Computed values

Task: estimate the r²SCAN+rVV10 result for the reaction Si-CH3 + HBr → Si-Br + CH4 of one molecule with one Si-CH3 bond in amorphous hydrogenated silicon carbonitride (a-SiCN:H) containing 39 at.% hydrogen (Si₃₆N₂₂C₂₈H₅₄ model) (scission of one 1.87 Å bond chosen for its low-energy product, with 2 N and 2 C around the attacked silicon and 3 H and 1 Si around the leaving carbon, whose other bonds lie 110°, 111° and 113° from it) (remark: not checked against measurements; the glass is a bond-switching model).
Answer: energy of the molecule beside the bond before it reacts (relative to the free gas and the empty glass) 0.26 eV

Q: What does rev-vdW-DF2 on r²SCAN+rVV10 geometries give for the reaction Al-O + H2O → Al-OH + H-O of one molecule with one Al-O bond in amorphous Al2SiO5 (at one 1.8 Å bond picked as typical, with the attacked Al bonded to 4 O, and the leaving O to 3 Al at angles of 123° and 127° to the bond) (remark: not checked against measurements; a learned potential made the glass; other bonds change too; the search is unsure in glasses with a metal)?
A: The energy of the molecule beside the bond before it reacts (relative to the free gas and the empty glass) is 0.87 eV.

Task: estimate the r²SCAN on r²SCAN+rVV10 geometries result for the reaction Si-Si + H2 → Si-H + H-Si of one molecule with one Si-Si bond in hydrogenated amorphous Si network (H₁₂Si₁₀₈) in which 10% of the atoms are H (one typical bond, r = 2.33 Å, CN = 4 for the attacked Si and 4 for the leaving Si, all neighbors Si, leaving-atom angles to the bond 89°/111°/134°) (remark: not checked against measurements; a learned potential made the glass; some cells of the glass have a lower form).
Answer: energy of the molecule beside the bond before it reacts (relative to the free gas and the empty glass) -0.03 eV

Q: What does r²SCAN+rVV10 give for the reaction Si-O + H2O → Si-OH + H-O of one molecule with one Si-O bond in organosilicate glass (SiCOH) with CH3/Si = 1/3 (Si₃₀C₁₀O₅₅H₃₀ model) (one site picked for a low-lying TS, d(Si–O) = 1.64 Å, ∠Si–O–Si = 124°, attacked Si bound to 3 O + 1 C, leaving O to 2 Si) (remark: not checked against measurements; the glass is a bond-switching model)?
A: The energy of the molecule beside the bond before it reacts (relative to the free gas and the empty glass) is -0.49 eV.

Q: What does rev-vdW-DF2 on r²SCAN+rVV10 geometries give for the reaction Si-C + HF → Si-F + H-C of one molecule with one Si-C bond in hybrid organosilica glass (SiCOH) with CH₂ substituted for one in four bridging oxygens (simulation cell Si₃₂C₁₆O₄₈H₃₂) (one bond chosen for a low TS, 1.85 Å long, coordination 2 O + 2 C at the attacked Si and 2 H + 2 Si at the leaving C, angles to the bond at that C 107°, 108°, 120°) (remark: not checked against measurements; the glass is a bond-switching model)?
A: The energy of the molecule beside the bond before it reacts (relative to the free gas and the empty glass) is -0.46 eV.

Q: What does PBE0-D3(BJ) on r²SCAN+rVV10 geometries give for the reaction Si-OH + H2 → Si-H + H2O of one molecule with one Si-OH bond in a-SiO₂ (1 OH per 6 Si, Si₃₆O₇₅H₆ supercell) (at one typical 1.62 Å bond of the attacked SiO4 unit, leaving O attached to 1 H and 1 Si, its other bond at 124° to this one) (remark: not checked against measurements; the glass is a bond-switching model)?
A: The energy of the molecule beside the bond before it reacts (relative to the free gas and the empty glass) is 0.00 eV.

Task: estimate the r²SCAN+rVV10 result for the reaction Si-CH3 + H2 → Si-H + CH4 of one molecule with one Si-CH3 bond in methyl-terminated OSG (SiCOH) with Me/Si = 1.0 (Si₂₂C₂₂O₃₃H₆₆ cell) (for one representative 1.84 Å Si–C bond, attacked Si coordinated by 3 O and 1 C, leaving C by 3 H and 1 Si, at 110°, 111° and 113° to the breaking bond) (remark: not checked against measurements; the glass is a bond-switching model).
Answer: energy of the molecule beside the bond before it reacts (relative to the free gas and the empty glass) -0.01 eV

Q: What does PBE0-D3(BJ) on r²SCAN+rVV10 geometries give for the reaction Si-CH3 + HF → Si-F + CH4 of one molecule with one Si-CH3 bond in non-crystalline SiC hydrogenated to 42 at.% H (cell formula Si₄₀C₄₄H₆₀) (at one 1.88 Å bond picked for a low transition state, with the attacked Si bonded to 2 C and 2 Si, and the leaving C to 3 H and 1 Si at angles of 108°, 109° and 114° to the bond) (remark: not checked against measurements; the glass is a bond-switching model)?
A: The energy of the molecule beside the bond before it reacts (relative to the free gas and the empty glass) is -0.18 eV.

Q: What does r²SCAN on r²SCAN+rVV10 geometries give for the reaction Si-O + H2O → Si-OH + H-O of one molecule with one Si-O bond in amorphous Y2Si2O7 (at one 1.64 Å bond picked as typical, with the attacked Si bonded to 4 O, and the leaving O to 1 Si and 2 Y at angles of 97° and 124° to the bond) (remark: not checked against measurements; a learned potential made the glass; other bonds change too; the search is unsure in glasses with a metal)?
A: The energy of the molecule beside the bond before it reacts (relative to the free gas and the empty glass) is 0.28 eV.

Task: estimate the PBE0-D3(BJ) on r²SCAN+rVV10 geometries result for the reaction Si-O + HBr → Si-Br + H-O of one molecule with one Si-O bond in amorphous Si2N2O (at one 1.6 Å bond picked as typical, with the attacked Si bonded to 3 O and 1 N, and the leaving O to 2 Si at an angle of 145° to the bond) (remark: not checked against measurements; a learned potential made the glass; other bonds change too).
Answer: energy of the molecule beside the bond before it reacts (relative to the free gas and the empty glass) 2.53 eV

Q: What does r²SCAN+rVV10 give for the reaction Si-Si + NH3 → Si-NH2 + H-Si of one molecule with one Si-Si bond in SiOₓ glass (x = 1.5, simulated as Si₄₄O₆₆) (at one 2.42 Å bond selected for low transition-state energy, attacked Si coordinated by 2 O and 2 Si, leaving Si by 2 O and 2 Si, its other bonds at 102°, 111° and 117° to the breaking bond) (remark: not checked against measurements; the glass is a bond-switching model)?
A: The energy of the molecule beside the bond before it reacts (relative to the free gas and the empty glass) is -0.27 eV.

Q: What does PBE0-D3(BJ) on r²SCAN+rVV10 geometries give for the reaction La-O + NH3 → La-NH2 + H-O of one molecule with one La-O bond in LaAlO₃ (amorphous) (one scissile bond of 2.79 Å picked for a low-energy TS, attacked La centre bearing 6 O, departing O bearing 4 La at 87°, 127° and 130° to the scissile bond) (remark: not checked against measurements; a learned potential made the glass; other bonds change too; the search is unsure in glasses with a metal)?
A: The energy of the molecule beside the bond before it reacts (relative to the free gas and the empty glass) is -1.00 eV.

Task: estimate the rev-vdW-DF2 on r²SCAN+rVV10 geometries result for the reaction Ti-O + H2 → Ti-H + H-O of one molecule with one Ti-O bond in TiO₂ (amorphous) (one scissile bond of 1.83 Å selected for a low-lying transition state, with 6 O around the target Ti and 2 Ti around the leaving O, whose other bond is at 146° to it) (remark: not checked against measurements; a learned potential made the glass; the search is unsure in glasses with a metal).
Answer: energy of the molecule beside the bond before it reacts (relative to the free gas and the empty glass) 0.38 eV

Q: What does PBE0-D3(BJ) on r²SCAN+rVV10 geometries give for the reaction B-C + H2 → B-H + H-C of one molecule with one B-C bond in SiBCN (amorphous, 8 at% H, model formula Si₂₈B₂₄N₅₄C₈H₁₀) (at one 1.42 Å bond picked for a low product, with the attacked B bonded to 1 N and 1 C, and the leaving C to 1 B and 2 Si at angles of 117° and 125° to the bond) (remark: not checked against measurements; the glass is a bond-switching model; this glass's gap and easiest reactions may be those of defects)?
A: The energy of the molecule beside the bond before it reacts (relative to the free gas and the empty glass) is -0.21 eV.

Task: estimate the r²SCAN+rVV10 result for the reaction S-S + HF → S-F + H-S of one molecule with one S-S bond in GeS₂ (amorphous) (at one 2.02 Å bond picked for a low product and as typical, with the attacked S bonded to 1 S and 1 Ge, and the leaving S to 1 S and 1 Ge at an angle of 105° to the bond) (remark: not checked against measurements; a learned potential made the glass).
Answer: energy of the molecule beside the bond before it reacts (relative to the free gas and the empty glass) -0.37 eV

Task: estimate the rev-vdW-DF2 on r²SCAN+rVV10 geometries result for the reaction B-O + HCl → B-Cl + H-O of one molecule with one B-O bond in BPSG with an atomic ratio B:P:Si = 3:2:14 (modeled as Si₂₈B₆P₄O₇₅) (for cleavage of one 1.35 Å bond chosen for its low final-state energy, with attack on B bound to 3 O and the leaving O bridging 1 B and 1 Si at 134°) (remark: not checked against measurements; the glass is a bond-switching model).
Answer: energy of the molecule beside the bond before it reacts (relative to the free gas and the empty glass) 0.10 eV